Calculated properties

compound	case	functional	remark	result
gaseous PtBr2(CO)	name: dibromo(carbonyl)platinum	PBE0-D3(BJ)//ωB97X-D3(BJ)	not checked against measurements	ionisation energy (vertical) 9.32 eV; adiabatic ionization energy 9.26 eV; E(neutral) − E(anion) with both at the neutral equilibrium geometry 2.56 eV; EA_ad 3.16 eV; anion vertical detachment energy 3.60 eV
gaseous AlH3(PMe3)	name: trihydrido(trimethylphosphine)aluminium	B2GP-PLYP-D3(BJ)//ωB97X-D3(BJ)	not checked against measurements	ionisation energy (vertical) 9.64 eV; adiabatic ionization potential (cation consists of loosely bound fragments) 7.70 eV